Calculated properties

1. Ti4RuPd (P4/mmm, #123), under biaxial strain of -1% in the (001) plane: DFT (PBEsol) energy relative to the unstrained cell 2.607 meV/atom, mean in-plane stress, positive in tension -2.650 GPa
2. SrCuP (F-43m, #216): PBEsol+D3(BJ) computed band gap 0.5 eV
3. TiSiC2 (P63mc): DFT (r2SCAN) hole mass (harmonic mean over directions) 0.714 m_e
4. MgSnPAs (R3m, #160): DFT (LDA) volume 26 Å³/atom